DFT results

With HISS, we obtain for N-on-O substitutional defect near the amorphous HfO2/amorphous InGaZn4O7 heterointerface (d = 0.7 Å from interface 2 into a-HfO2, local coordination 3 × Hf) (remark: one site in one model; a metastable level in HSE06; the defect moves or rebonds away from this site; includes a wider rearrangement of the stack; not converged with the cell's size; its depth differs with its charge; the same calculation in HSE06 missed its lab check) a thermodynamic charge-state transition energy (+4/+3) measured from the valence band top of amorphous InGaZn4O7 of 3.34 eV.
Calculations on interstitial Cu near the a-Al2O3/a-InGaZn4O7 interface (distance to interface 1 = 1.8 Å, in a-Al2O3, CN(O) = 4 at q = +3, CN(O) = 4 at q = +1) with r²SCAN (remark: one site in one model; one charge is only metastable; not converged with the cell's size; the same calculation in HSE06 missed its lab check) yield a thermodynamic charge-state transition energy (+2/+1) measured from the valence band top of amorphous InGaZn4O7 of 1.43 eV.